Simulation summary

Within HSE06, Ge-site Si (5-fold site) in La₃Pd₄Ge₄ (C2/m, no. 12) (site fraction 1/12) is found to have an average DOS within approximately ±0.4 eV of the Fermi level of 0.495 states/eV per atom.

Nb₈CN₃ (P3̄m1, no. 164) was studied in PBEsol, where its average DOS within approximately ±0.4 eV of the Fermi level equals 0.413 states/eV per atom.

Within HSE06, Ca₄RhPd₃ (P4/mmm, no. 123) is found to have an average DOS within approximately ±0.4 eV of the Fermi level of 0.313 states/eV per atom.

C-site B in Sc₈C₃Se₃O (R3̄m, no. 166) (site fraction 1/6) was studied in LDA, where its average DOS within approximately ±0.4 eV of the Fermi level equals 0.415 states/eV per atom.

Within OFR2, Sr₃Zn₃Al (P1̄, no. 2) is found to have an average DOS within approximately ±0.4 eV of the Fermi level of 0.698 states/eV per atom.

A neutral Ir-on-Al antisite in Hf3IrAu2Al3 (P31m) (27-atom cell) was studied in vdW-DF3-opt2, where its average DOS within approximately ±0.4 eV of the Fermi level equals 0.609 states/eV per atom.

Mn substituting for Al (next to 6 Al and 6 Ti) in TiAl2 (I41/amd) (6.25% Mn) was studied in HSE06, where its average DOS within approximately ±0.4 eV of the Fermi level equals 0.347 states/eV per atom, its spin polarisation in the vicinity of the Fermi level equals -3.97 %, its total spin magnetic moment of the cell equals 2.938 μ_B and its max. atomic spin moment ms equals 3.903 μ_B.

Pt₂Ge (Pnma, no. 62) was studied in SOGGA, where its average DOS within approximately ±0.4 eV of the Fermi level equals 0.246 states/eV per atom.